Simulation summary

r2SCAN gives Hf₂ZnN in P6₃/mmc, no. 194 (external pressure of 1.5 GPa) (remark: without LO-TO splitting) a highest optical phonon frequency at Γ of 548 1/cm. AM05+U gives Ba3FeBi2O9 in P-3m1 (at 1.5 GPa) a magnetic moment per atom of 0.3 μB/atom.